{"compound": "indium aluminum arsenide In2AlAs3", "space_group": "C2221", "system": "using the In2AlP3 cell parameters", "method": "DFT (r2SCAN)", "average nearest-neighbor distance ⟨d_NN⟩ [Å]": 2.437, "average nearest-neighbor distance at the 4-coordinate As site [Å]": 2.496}